Calculated properties

crystal; case; theory; remark; result
gaseous YI; name: yttrium monoiodide; B2GP-PLYP-D3(BJ)//ωB97X-D3(BJ); not checked against measurements; "vertical ionization energy 6.34 eV; adiabatic ionization energy 6.36 eV"
gaseous CoO2; name: cobalt dioxide; r²SCAN-D4//ωB97X-D3(BJ); "not checked against measurements; a ground state's spin is unsure"; "vertical ionization energy 10.44 eV; vertical electron affinity EA_v 3.00 eV; electron affinity E(optimized neutral) − E(optimized anion) 3.13 eV"
gaseous FeCl; name: iron monochloride; ωB97M-V//ωB97X-D3(BJ); "not checked against measurements; a ground state's spin is unsure"; "vertical ionization energy 7.96 eV; adiabatic ionization energy 7.82 eV; vertical electron affinity EA_v 1.71 eV; electron affinity E(optimized neutral) − E(optimized anion) 1.76 eV"
gaseous Nb(NtBu)(OH); name: (tert-butylimido)(hydroxo)niobium; PBE0-D3(BJ)//ωB97X-D3(BJ); "not checked against measurements; a ground state's spin is unsure"; "vertical ionization energy 6.53 eV; adiabatic ionization energy 6.24 eV; vertical electron affinity EA_v 0.60 eV; electron affinity E(optimized neutral) − E(optimized anion) 0.88 eV; anion VDE 1.17 eV"
gaseous SbEt; name: ethylantimony; ωB97M-V//ωB97X-D3(BJ); not checked against measurements; "vertical ionization energy 7.84 eV; adiabatic ionization energy 7.76 eV; vertical electron affinity EA_v 1.00 eV; electron affinity E(optimized neutral) − E(optimized anion) 1.06 eV; anion VDE 1.04 eV"
gaseous NbMe; name: methylniobium; r²SCAN-D4//ωB97X-D3(BJ); "not checked against measurements; an electronic state is unsure"; vertical ionization energy 6.92 eV
gaseous H2S; name: hydrogen sulfide; ωB97M-V//ωB97X-D3(BJ); -; vertical ionization energy 10.41 eV
gaseous PbF3; name: lead trifluoride; CCSD(T)//ωB97X-D3(BJ); not checked against measurements; "vertical ionization energy 11.60 eV; adiabatic ionization energy 10.75 eV; vertical electron affinity EA_v 4.62 eV; electron affinity E(optimized neutral) − E(optimized anion) 5.15 eV; anion VDE 5.59 eV"
gaseous PHCl; name: chlorohydridophosphorus; B2GP-PLYP-D3(BJ)//ωB97X-D3(BJ); not checked against measurements; "vertical ionization energy 9.18 eV; adiabatic ionization energy 9.07 eV; vertical electron affinity EA_v 1.19 eV; electron affinity E(optimized neutral) − E(optimized anion) 1.36 eV; anion VDE 1.46 eV"
gaseous Ge(OEt); name: ethoxogermanium; r²SCAN-D4//ωB97X-D3(BJ); not checked against measurements; "vertical ionization energy 6.91 eV; adiabatic ionization energy 6.45 eV; vertical electron affinity EA_v 0.66 eV; electron affinity E(optimized neutral) − E(optimized anion) 0.82 eV; anion VDE 0.94 eV"
gaseous GeH3I; name: iodogermane; r²SCAN-D4//ωB97X-D3(BJ); this method's mean absolute error is over its lab check's limit; vertical ionization energy 9.48 eV
gaseous Ni(C2Me2)(CO)2; name: (2-butyne)dicarbonylnickel; ωB97M-V//ωB97X-D3(BJ); "not checked against measurements; the double hybrid and the other functionals disagree"; "vertical ionization energy 7.65 eV; adiabatic ionization energy 6.99 eV"